Computed values

Compound & Space group & Case & Functional & Remark & Result \\
\hline
CO$_2$ on a clean germanium (100) surface, p(2×2) reconstruction with asymmetric (buckled) dimers & - & molecular adsorption, coverage 0.78 nm⁻² & r2SCAN+rVV10 & - & net Bader charge of the adsorbate -0.05 e; change in vacuum level on adsorption -0.03 eV \\
an isolated pair of neutral S and Xe atoms & - & lowest electronic state found, classical scattering by the repulsive part of the potential, by centre-of-mass energy & scalar-relativistic ωB97M-V & not checked against measurements & elastic momentum-transfer cross section Q$_m$ at 100 eV 4.75 Å²; elastic momentum-transfer cross section Q$_m$ at 300 eV 2.80 Å²; elastic momentum-transfer cross section Q$_m$ at 1000 eV 1.38 Å²; elastic momentum-transfer cross section Q$_m$ at 3000 eV 0.655 Å² \\
Ge(001)–HfO$_2$ interface & - & model's 2 Ge atoms bonded to three Ge and one H in the Ge in a stack & PBEsol on HSE06 geometries & atoms' shifts narrowly missed their lab check; one small model of the interface & mean initial-state Ge 2p binding energy shift relative to the average in the Ge interior -0.26 eV; lowest initial-state contribution to the Ge 2p chemical shift from the mean peak position inside the germanium -0.42 eV; upper end of the range of initial-state Ge 2p BE shifts from the mean line inside the Ge -0.09 eV \\
hydroxylated monoclinic-phase HfO$_2$ (-111), OH site density 2.3 per nm² terminal plus 2.3 per nm² bridging & - & reaction Mo(CO)6 → Mo(CO)5* + CO (neutral ligand's displacement), slab model with a 1.31 nm² lateral cell & transition-state theory on rev-vdW-DF2//r2SCAN+rVV10 & not checked against measurements; the barrier may be largely the molecule's release from another site & lg(r/s⁻¹) per free surface site, gas → TS, 1 Torr, 100 °C -7.7; lg(r/s⁻¹) per free surface site, gas → TS, 1 Torr, 200 °C -6.0; lg(r/s⁻¹) per free surface site, gas → TS, 1 Torr, 300 °C -4.9; lg(r/s⁻¹) per free surface site, gas → TS, 1 Torr, 400 °C -4.1 \\
hydroxylated (101) surface of α-cristobalite SiO$_2$ with 4.9 single silanol groups nm⁻² & - & etch step (*NH)2(*O)SiF + HF(g) + HF(g) → (*NH)(*O)SiF2···*NH2 + HF(g) (HF adding across the Si-N back bond, with a second HF as the proton's relay; NH in place of two of the site's O neighbours), periodic surface cell, 1.63 nm² in area & r2SCAN+rVV10 & this method missed its lab check on barriers; a better way to the gas may need less; a higher saddle may lie on the way; the saddle covers only a later part of the step & overall energy barrier, desorption included (largest energy rise from any state to any later state) 0.75 eV \\
α-tellurium dioxide & - & molybdenum incorporated on the tellurium sublattice & HSE06 & - & nearest-neighbour Mo–O distance, charge state -2 1.89 Å; displacement of Mo from the lattice site in charge state -2 0.24 Å \\
tungsten disilicide & I4/mmm, tetragonal & tin incorporated on the silicon sublattice, chemical-potential range limited by precipitation of the pure elements or by vacancies forming spontaneously, without other compounds as competing phases & RPBE on r2SCAN geometries & not checked against measurements; may not be converged with the cell's size & Sn impurity formation energy in the W-rich limit, referenced to bulk Sn 1.84 eV; Sn impurity formation energy in the Si-rich limit, referenced to bulk Sn 2.29 eV \\
Ruddlesden-Popper Sr2TiO4 with 2 Pb for Sr in 4 formula units & - & lowest arrangement found, stress-free, space group P-1 & r2SCAN+rVV10 & not checked against measurements & calculated band gap E$_g$ 1.8 eV \\
gallium zinc oxide (amorphous, 1 Ga per 1 Zn) & - & Ga atom (bonded to 6 O; to 5 O without the defect; 3.49 Å from the defect) at an O vacancy (charge 0; the missing O was bonded to 1 Ga and 2 Zn; nearest metals Ga at 1.4 Å, Zn at 1.6 Å, Zn at 2.2 Å, Ga at 3.1 Å and Ga at 3.5 Å) & HSE06 on r2SCAN geometries & such values missed their lab check; a learned potential made the glass & quadrupole interaction constant C_Q of the ⁷¹Ga nucleus -18.2 MHz \\
reaction Ni(iPr-amd)* + H* → Ni* + HiPr-amd* on Ni/Si-terminated NiSi(111) & - & HiPr-amd: N,N'-diisopropylacetamidine, iPr-amd: N,N'-diisopropylacetamidinate & RPBE//rev-vdW-DF2 & no saddle was found on the path & activation energy along the proposed path, from separately adsorbed reactants 1.67 eV \\
L12 Rh$_3$Zr & Pm-3m, cubic & r2SCAN-optimized geometry & r2SCAN + Boltzmann transport with a constant mean free path & this method missed its lab check & apparent carrier concentration from the magnitude of the mean Hall coefficient at 295 K 5.44 ×10²² cm⁻³; carrier Hall mobility normalised to a mean free path of 1 nm at 295 K 1.56 cm²/Vs \\
interstitial C at the (10 -6 -4 1)/(8 -6 -2 -9) asymmetric grain boundary (70°) of hcp Ru & - & site ranked 2 of 94 by stability with a machine-learned interatomic potential (1 = most stable), 0.99 solute atoms/nm² & LAK + Landauer transport & the same calculation in r2SCAN missed its lab check on pure metals' clean boundaries & solute contribution to the specific grain boundary resistance -0.037 fΩ m²; resistance-area product 0.728 fΩ m²; mean reflection coefficient for electrons arriving from the (10 -6 -4 1) grain 50.5 %; mean reflection coefficient for electrons arriving from the (8 -6 -2 -9) grain 56.5 %; Landauer conductance per unit cross-sectional area 0.7346 ×10¹⁵ S/m² \\
IGZO & P2/m, monoclinic & indium vacancy, Ga and Zn ordered in rows, charge -1, spin 1, on the In site with 6 O at a mean 2.19 Å, about C2h symmetry, nucleus: In with 6 O at 2.15 to 2.21 Å, 3.82 Å from the atom with the most spin, mean of 2 alike & PBEsol on HSE06 geometries & this charge is never the stable one; the isotropic part lacks core polarization & A$_{iso}$(¹¹⁵In) -0.67 MHz; ¹¹⁵In dipolar hyperfine coupling T (A∥ = A$_{iso}$ + 2T) 0.15 MHz \\
Al$_3$Ru$_2$ & I4/mmm, tetragonal & nitrogen at an interstitial site, most stable position, N coordination: 2 Al + 4 Ru, N source: N$_2$(g) & RPBE on rescaled r2SCAN geometries & not checked against measurements & solution energy without ZPE correction 0.90 eV; solution energy with zero-point vibrational energy (ZPVE) evaluated at the r2SCAN level 0.94 eV \\
lone Ru adatom on the Mn-alloyed Co(0001) surface, with Mn in 25% of top-layer sites & - & - & RPBE & not checked against measurements; the program warned about an electronic state; functionals disagree on its spin; the added element's arrangement is assumed & minimum activation energy for surface diffusion by hopping 0.699 eV \\
fragmentation of gaseous SiCl$_2$(OH$_2$)⁺ to SiCl(OH$_2$)⁺ and a neutral Cl atom & - & - & ωB97M-V//ωB97X-D3(BJ) & not checked against measurements & 0 K dissociation energy 2.37 eV \\
amorphous phase of In-Ga-Zn-O with 4:1:1 cation stoichiometry & - & In atom (bonded to 6 O; to 5 O without the defect; 2.76 Å from the defect) at interstitial H (charge +1; as a hydroxyl; nearest metals Zn at 2.2 Å, Zn at 2.3 Å, In at 2.7 Å, In at 2.7 Å and In at 2.8 Å) & r²SCAN & such values missed their lab check, which had only other elements; a learned potential made the glass; includes a lasting rearrangement of the glass & ¹¹⁵In NQCC (C_Q) 318 MHz; asymmetry η$_Q$ of the quadrupole coupling tensor 0.62 \\
bare Cu(111) versus methylated amorphous SiO2 (a model of SiOCH), with 2.8 Si-CH3 and 1.4 OH per nm² & - & initial uptake of bis(ethylcyclopentadienyl)ruthenium after the inhibitor tris(dimethylamino)(methyl)silane (100 Pa; a layer with a one-molecule gap in each cell wherever it stays, which leaves SiOCH with none), precursor at 10 Pa & transition-state theory on rev-vdW-DF2//r2SCAN+rVV10 (no better than guessing on published processes) & this method missed its lab check on sticking probabilities; first steps on ideal surfaces, not a film's selectivity; one patch of a glass that a learned potential made; the limits are for a further step that takes 1 s or no time; the slab may have a lower form; this approach missed its lab check on selectivity; uptake on Cu(111) may be too high; uptake on SiOCH may be too high & log10 uptake-rate ratio, Cu(111) over SiOCH, at 150 °C (lower bound) 12.1; log10 uptake-rate ratio, Cu(111) over SiOCH, at 250 °C (lower bound) 11.2; log10 uptake-rate ratio, Cu(111) over SiOCH, at 350 °C (lower bound) 8.9; upper limit of the common logarithm of the uptake rate on Cu(111) divided by that on SiOCH, 150 °C 17.2; upper limit of the common logarithm of the uptake rate on Cu(111) divided by that on SiOCH, 250 °C 13.0; upper limit of the common logarithm of the uptake rate on Cu(111) divided by that on SiOCH, 350 °C 10.4 \\
Σ3 (111)[1-10] symmetric tilt grain boundary in CsCl-type NiAl & - & - & r²SCAN & not checked against measurements & grain boundary energy 0.834 J/m2; excess volume per unit area 0.34 Å \\
surface step Al(C$_2$H$_5$)$_3$F* + TiF$_3$* → Al(C$_2$H$_5$)$_2$F* + Ti(C$_2$H$_5$)F$_3$* on the aluminum-terminated (110) face of Al$_3$Ti & - & - & harmonic transition-state theory on rev-vdW-DF2 & this method missed its lab check on barriers; no saddle was found on the path & log10 of the forward reaction rate per site in s⁻¹ at unit coverages and 200 °C 11.2; log10 of the forward reaction rate per site in s⁻¹ at unit coverages and 300 °C 11.4; log10 of the forward reaction rate per site in s⁻¹ at unit coverages and 400 °C 11.7; log10(k$_{rev}$/s⁻¹) at 300 °C, per site at unit coverages 5.4 \\
3R-molybdenum(IV) sulfide & R3m, rhombohedral & nitrogen at an interstitial site & r2SCAN+rVV10 & the spin is unsure; a lower state may be missing & unpaired electron count at charge +1 2; unpaired electron count at charge 0 1; unpaired electron count at charge -1 0.0; local magnetic moment on the N atom in charge state +1, within its PAW sphere 0.08 μB; local magnetic moment on the N atom in charge state 0, within its PAW sphere 0.02 μB \\
the gas-phase reaction MoOCl4 + SiF(OH)(OSiH3)2 → MoO(OSiF(OSiH3)2)Cl3 + HCl & - & second reactant: a molecular model of a silanol beside a fluoride; surface modeled: silica & ωB97M-V//ωB97X-D3(BJ) & not checked against measurements & Δ‡H at 298 K (singlet PES, referenced to separated reactants) 6.6 kJ mol⁻¹ \\
hydroxylated (-111) surface of monoclinic ZrO$_2$, with 4.5 bridging OH groups per nm² & - & reaction MoCl5 → MoCl4* + Cl* at a full inhibitor layer of bis(dimethylamino)dimethylsilane (bound by SiMe2(NMe2)2 + H* → SiC4H12N* + C2H7N; 2.3 per nm²), less one molecule per cell,, 1.33 nm² supercell, gas pressure 10 Pa & transition-state theory on rev-vdW-DF2//r2SCAN+rVV10 & not checked against measurements; from a constrained structure, not a true saddle; in the adsorbed product the ligand only bridges to the surface; other bonds change too; with estimated vibrations & base-10 logarithm of the reverse rate coefficient in s⁻¹ at 400 °C 8.4 \\
a Si dangling bond (backed by two N and one O) near the interface of Si2N2O on Si(001) & - & 3.5 Å into the amorphous Si2N2O from interface 1, total charge 0, reaction: Si• + HCl → Si-Cl + H & LC-ωPBE & one path at one site in one model; an end point may not be fully relaxed; more than one step, with one saddle converged; the path dips below its start; not checked against measurements & forward reaction barrier 0.25 eV \\